[GFN1-xTB (tight binding)] Si2GeSn [R3m], +0.8% biaxial strain in the (0001) plane: volume = 25 Å³ per atom